First-principles data

Crystal & Symmetry & System & experiment & Functional & Remark & Result \\
\hline
CuAgIn2Se4 & I-4 & - & - & DFT (PBEsol) & - & V/N 25.6 Å³/atom \\
BaMnSb & P4/nmm & - & - & r2SCAN meta-GGA & not the ground state & magnetic moment per atom 1.36 μB/atom \\
magnesium telluride & R3m & pressurized to 1 GPa & MgTe (phase not stated) at ambient pressure: band gap 3.5 eV (approximate) & DFT (PBEsol) & - & theoretical electronic band gap 2.48 eV \\
ordered In$_2$Se$_{2.5}$S$_{0.5}$ & Cm & - & - & r2SCAN+D3(BJ) & - & average distance d$_{avg}$ from S to the 3 nearest atoms 2.548 Å; average distance d$_{avg}$ from Se to the 3 nearest atoms 2.691 Å \\
Ta$_2$Mo & P4/mmm & - & - & DFT (PBEsol) & - & ρ(300 K) 10.8 micro-ohm cm \\
Zr$_2$PdNiCu$_2$In$_2$ & P$\bar{4}$m2 & - & - & DFT (PBEsol) & - & minimum optical phonon frequency ω$_{min}$ at the Γ point (imaginary modes negative) 51.71 cm^-1; phonon-limited basal-plane resistivity at 300 K 29.62 micro-ohm cm; c-axis ρ$_e$-ph at 300 K 32.80 micro-ohm cm; dimensionless electron–phonon coupling λ$_{el}$-ph 0.295; conduction-electron mean free path at 300 K 6.593 nm \\
HfTiN2 & Pmmn & - & - & OFR2 & doubtful: it includes the strain energy of another functional's geometry & enthalpy of formation -1.97 eV/atom \\
Mg2BN2I & C2/c & - & - & r2SCAN meta-GGA & - & enthalpy of formation -1.14 eV/atom \\
ordered Zr$_{0.5}$Ti$_{1.5}$OS & P3m1 & - & - & DFT (PBEsol) & - & C$_{33}$ 277.9 GPa; C$_{44}$ 117.7 GPa; Poisson's ratio (Hill) 0.311; isotropic aggregate V$_P$ 7.199 km/s; transverse wave speed c$_T$ in a polycrystalline solid 3.773 km/s; elastic Debye temperature θ$_D$ 542.2 K \\
Nb$_2$Co & I4/mcm & (110) plane strained biaxially by +1.5% & - & PET-OMAD-S (machine-learned potential) & without LO-TO splitting & ω$_{max}$(Γ) 264 cm^-1 \\
YScPd2Ga2 & P-3m1 & - & - & HSE06 hybrid DFT & - & theoretical electronic band gap 0.00 eV \\
TiPt$_2$O$_6$ & P$\bar{3}$1m & - & - & DFT (PBEsol) & - & minimum optical phonon frequency ω$_{min}$ at the Γ point (imaginary modes negative) 155.2 cm^-1 \\